Calculated properties

Q: What does GGA-PBE give for neutral V_Zn in ZnTe (space group I-4m2, no. 119) (biaxially strained by -1.2% in the (001) plane, supercell of 32 atoms, zinc-rich)?
A: The formation enthalpy is 2.26 eV.

Q: What does GGA-PBEsol give for neutral Ga_Hf (13-fold site) in Ga2FeHf6 (space group P-62m, no. 189) (pure-element reservoirs, 27-atom supercell)?
A: The formation enthalpy is 0.46 eV.

Q: What does GGA-PBEsol give for neutral Fe_B in Fe2B (space group I4/mcm, no. 140) (24-atom cell, Fe-rich growth conditions)?
A: The formation enthalpy is 1.65 eV.

Q: What does GGA-PBEsol give for neutral Se_Te in Ge3SSeTe (space group Cm, no. 8) (pure-element reservoirs, 24-atom supercell)?
A: The formation enthalpy is -0.30 eV.

Q: What does r2SCAN+rVV10 give for neutral V_Sn in ordered Sn0.25Ge0.75S0.5Se0.5 (space group Pm, no. 6) (pure-element reservoirs, 32-atom supercell) (remark: doubtful: it includes the strain energy of another functional's geometry)?
A: The formation enthalpy is 2.29 eV.

Q: What does r2SCAN meta-GGA give for neutral V_In in InSc2N3 (space group P-3m1, no. 164) (pure-element reservoirs, 48-atom supercell)?
A: The formation enthalpy is 5.42 eV.

Task: estimate the GGA-PBE result for neutral V_Sr in Sr2AsH (space group P4/mmm, no. 123) (pure-element reservoirs, 32-atom supercell) (remark: doubtful: it includes the strain energy of another functional's geometry).
Answer: formation enthalpy 2.38 eV

Q: What does AM05 give for neutral B_i in NbTiB2 (space group Amm2, no. 38) (pure-element reservoirs, 28-atom supercell) (remark: doubtful: it includes the strain energy of another functional's geometry)?
A: The formation enthalpy is 1.96 eV.